Calculated properties

According to optB88-vdW//r2SCAN+rVV10, the reaction Hf(NMe2)4 → C8H23HfN4* + H* (by C-H scission; Hf(NMe2)4 = tetrakis(dimethylamido)hafnium) at a full inhibitor layer of (dimethylamino)trimethylsilane (bound by SiMe3(NMe2) → SiC5H14N* + ½ H2; 2.2 per nm²), less one molecule per cell, on bare Ru(10-10) (0.92 nm² cell) (remark: not checked against measurements; its electronic state is in doubt; r2SCAN+rVV10's magnetism here may be an artefact) has a transition-state energy (relative to the separated reactants) of -0.86 eV, a shift of the transition-state energy by the inhibitor (inhibited less uninhibited surface, each at its best site) of 2.94 eV and a reaction energy (from the separated reactants to the adsorbed products) of -1.69 eV.
According to r2SCAN+rVV10, an inhibitor layer of ethanol (bound by EtOH + OH* → C2H5O* + H2O) on OH-covered wurtzite CoO(0001) (5.7 bridging OH/nm²) as a model for the native oxide on Co (1.40 nm² cell, 0.7 molecules per nm²) has a fraction of the surface covered by the molecules' van der Waals spheres of 0.13, a diameter of the widest opening of 9.6 Å and a mean height of the molecules' top atoms above the surface of 2.6 Å.
At the transition-state theory on optB88-vdW//r2SCAN+rVV10 level, the reaction [C2H5S]* + Hf(NMe2)4 → NMe2* + [C2H5S]Hf(NMe2)3 (Hf(NMe2)4 = tetrakis(dimethylamido)hafnium) at a full inhibitor layer of diethyl disulfide (bound by Et2S2 → 2 C2H5S*; 2.7 per nm²), less one molecule per cell, on clean W(110) (1.48 nm² cell, gas at 10 Pa) (remark: not checked against measurements; an unconfirmed saddle; with estimated vibrations) shows a log10 of the rate constant of the reaction from the adsorbed state in s⁻¹ (250 °C) of 0.6.
At the optB88-vdW//r2SCAN+rVV10 level, tetrakis(dimethylamido)hafnium adsorbed on a full inhibitor layer of butanethiol (bound by BuSH + OH* → C4H9S* + H2O; 3.8 per nm²), less one molecule per cell, on non-crystalline RuO2 skin on Ru(0001) carrying 3.8 OH groups per nm² (native oxide of ruthenium, modelled) (1.57 nm² cell) (remark: not checked against measurements; includes a rearrangement of the surface; its electronic state is in doubt; one patch of a glass that a learned potential made; the reference layer relaxed to a lower form) shows a molecular adsorption energy (negative if bound) of -1.44 eV.
According to r2SCAN+rVV10, the reaction O-H* + Hf(OtBu)4 → O-Hf(OtBu)3* + tBuOH (Hf(OtBu)4 = tetrakis(tert-butoxo)hafnium) on fully OH-covered 4H-SiC(0001) with one OH on each top Si site (1.80 nm² cell) (remark: on the hexagonally stacked one of this polytype's two terraces) has a Bader charge of the reacting Hf atom at the transition state of 2.72 e.
At the transition-state theory on rev-vdW-DF2//r2SCAN+rVV10 level, the reaction Ta(NMe2)5 → Ta(NMe2)4* + NMe2* (Ta(NMe2)5 = pentakis(dimethylamido)tantalum) on bare cubic TaN(100), distorted (1.54 nm² cell, gas at 10 Pa) (remark: this method missed its lab check on sticking probabilities; a higher saddle may lie on the way; a structure isn't fully relaxed; its electronic state is in doubt; the ideal slab's distortion is peculiar to this cell; the saddle covers only part of the step; the saddle may be that of another motion) shows a log10 of the reverse rate constant in s⁻¹ (250 °C) of -9.7 and a log10 of the reaction probability per collision (250 °C) of 0.0.
According to optB88-vdW//r2SCAN+rVV10, the reaction [C8H17O3P]H* + MoO2Cl2 → [C8H17O3P]MoO2Cl* + HCl at a full inhibitor layer of octylphosphonic acid (bound by OctPO3H2 → OctPO3H2*; 4.5 per nm²) on amorphous Al2O3 with 7.2 OH/nm² (1.11 nm² cell) (remark: not checked against measurements; from a constrained structure, not a true saddle; one patch of a glass that a learned potential made; the constraint may raise the top; the products lie above the transition state; the reference layer relaxed to a lower form; the slab has a lower form) has a transition-state energy (relative to the separated reactants) of 0.88 eV.
At the r2SCAN+rVV10 level, the reaction Ru(EtCp)2 → C14H17Ru* + H* (by C-H scission; Ru(EtCp)2 = bis(ethylcyclopentadienyl)ruthenium) at a full inhibitor layer of butyl(dimethylamino)dimethylsilane (bound by SiMe2(nBu)(NMe2) → SiC8H20N* + ½ H2; 1.3 per nm²), less one molecule per cell, on bare Cu(111) (1.48 nm² cell) (remark: not checked against measurements; the inhibitors move aside, over an unknown barrier) shows a reaction energy (from the separated reactants to the adsorbed products) of -0.20 eV.
According to transition-state theory on optB88-vdW//r2SCAN+rVV10 (no better than guessing on published processes), the initial uptake of tricarbonyl(2,3-dimethylbutadiene)ruthenium with no inhibitor on clean Ru(0001) versus clean amorphous Al2O3 (precursor at 10 Pa) (remark: r2SCAN+rVV10 missed its lab check on sticking probabilities; first steps on ideal surfaces, not a film's selectivity; one patch of a glass that a learned potential made; the limits are for a further step that takes 1 s or no time; this approach missed its lab check on selectivity; uptake on Ru(0001) may be too high) has a lower limit of log10 of the uptake rate on Ru(0001) over that on bare Al2O3 (150 °C) of 0.0, a lower limit of log10 of the uptake rate on Ru(0001) over that on bare Al2O3 (250 °C) of 0.4, a lower limit of log10 of the uptake rate on Ru(0001) over that on bare Al2O3 (350 °C) of 1.1, a upper limit of log10 of the uptake rate on Ru(0001) over that on bare Al2O3 (150 °C) of 4.6, a upper limit of log10 of the uptake rate on Ru(0001) over that on bare Al2O3 (250 °C) of 4.8 and a upper limit of log10 of the uptake rate on Ru(0001) over that on bare Al2O3 (350 °C) of 5.0.
According to transition-state theory on rev-vdW-DF2//r2SCAN+rVV10, the reaction HfCl4 → HfCl3* + Cl* on bare β-Mo2N(001) (1.44 nm² cell, gas at 10 Pa) (remark: this method missed its lab check on sticking probabilities; its electronic state is in doubt; r2SCAN+rVV10's magnetism here may be an artefact; the product is barely a minimum; the slab has a lower form) has a log10 of the reverse rate constant in s⁻¹ (250 °C) of 12.6.
According to r2SCAN+rVV10, MoO2Cl2 adsorbed on a full inhibitor layer of butylphosphonic acid (bound by BuPO3H2 → PC4H10O3* + ½ H2; 4.8 per nm²) on clean Pt(111) (1.67 nm² cell) has a shortest distance from the molecule's O to an inhibitor's H of 1.61 Å, a shortest distance from the molecule's Mo to an inhibitor's O of 2.15 Å, a height of the precursor's Mo above the undisturbed layer's top heavy atom of 1.2 Å and a net Bader charge of the adsorbed molecule of -0.07 e.
According to r2SCAN+rVV10, HfCl4 adsorbed on a full inhibitor layer of ethanol (bound by EtOH + OH* → C2H5O* + H2O; 3.4 per nm²), less one molecule per cell, on amorphous MoO3 with 4.1 OH per nm² (a model of molybdenum's native oxide) (1.46 nm² cell) (remark: one patch of a glass that a learned potential made) has a shortest distance from the molecule's Cl to the surface's Mo of 2.49 Å, a shortest distance from the molecule's Hf to the surface's O of 2.08 Å, a height of the precursor's Hf above the undisturbed layer's top heavy atom of -0.8 Å and a net Bader charge of the adsorbed molecule of 0.04 e.
At the transition-state theory on r2SCAN+rVV10 level, (cyclopentadienyl)trimethoxohafnium adsorbed on a full inhibitor layer of aniline (bound by aniline + OH* → C6H6N* + H2O; 4.2 per nm²), less one molecule per cell, on amorphous HfO2 with 6.7 OH per nm² (1.19 nm² cell) (remark: not checked against measurements; it binds more strongly between the inhibitors; one patch of a glass that a learned potential made; rates may be too high at low temperature; with estimated vibrations) shows a Arrhenius activation energy of molecular desorption (250 °C) of 0.87 eV, a log10 of the prefactor of molecular desorption in s⁻¹ (250 °C) of 18.3, a log10 of the rate constant of molecular desorption in s⁻¹ (150 °C) of 7.9, a log10 of the rate constant of molecular desorption in s⁻¹ (250 °C) of 9.9 and a log10 of the rate constant of molecular desorption in s⁻¹ (350 °C) of 11.3.
At the transition-state theory on HSE06-D3(BJ)//r2SCAN+rVV10 level, the reaction O-H* + Ru(tmm)(CO)3 → O-Ru(CO)3(tmm·H)* (Ru(tmm)(CO)3 = tricarbonyl(trimethylenemethane)ruthenium) on (OH + H)/Si(100)-(2×1) (1 OH and 1 H per dimer, all OH on the same side of the row) (1.18 nm² cell, gas at 10 Pa) (remark: r2SCAN+rVV10 missed its lab check on sticking probabilities) shows a Arrhenius activation energy of the reaction from the adsorbed state (250 °C) of 1.05 eV, a log10 of the rate constant of the reaction from the adsorbed state in s⁻¹ (250 °C) of 2.1, a log10 of the reverse rate constant in s⁻¹ (250 °C) of 3.3 and a log10 of the forward rate per site in s⁻¹, ignoring the reverse reaction (250 °C) of -6.2.
According to optB88-vdW//r2SCAN+rVV10, MoO2Cl2 adsorbed on a full inhibitor layer of 2,2,6,6-tetramethyl-3,5-heptanedione (enol) (bound by Hthd → C11H19O2* + ½ H2; 1.7 per nm²) on bare TiN(100) (1.78 nm² cell) (remark: not checked against measurements; it binds more strongly between the inhibitors; its electronic state is in doubt; the adsorbed precursor is ionized, so this holds only at about one per cell) has a molecular adsorption energy (negative if bound) of -1.34 eV.
According to ωB97M-V//r2SCAN+rVV10, the reaction N-H* + Ru(tmm)(CO)3 → N-Ru(CO)3(tmm·H)* (Ru(tmm)(CO)3 = tricarbonyl(trimethylenemethane)ruthenium) at a full inhibitor layer of 1,2-ethanedithiol (bound by ethanedithiol + NH2* → C2H5S2* + NH3; 3.4 per nm²), less one molecule per cell, on amorphous Si3N4 with 4.3 NH2 and 4.3 NH per nm² (1.16 nm² cell) (remark: not checked against measurements; from a constrained structure, not a true saddle; its edge-sharing tetrahedra may be unusually reactive; one patch of a glass that a learned potential made; the reference layer relaxed to a lower form; the slab has a lower form; the true top may be higher) has a transition-state energy (relative to the separated reactants) of 0.55 eV and a shift of the transition-state energy by the inhibitor (inhibited less uninhibited surface, each at its best site) of 0.00 eV.